Computed values

With r²SCAN, we obtain for the (10-10) surface of Ti3Co2Ga3 in P-62m (17.1 Å film) a density of states within about 0.2 eV of the Fermi energy of 0.637 states/eV per atom.
With r²SCAN, we obtain for a (001)-oriented surface of monoclinic MnAu2Ag6 in C2/m, monoclinic (film thickness 12.1 Å) a density of states within about 0.2 eV of the Fermi energy of 0.283 states/eV per atom, a spin polarisation of the electronic states near the Fermi level of -8.63 % and a highest spin magnetic moment among all atomic sites of 4.434 μ_B.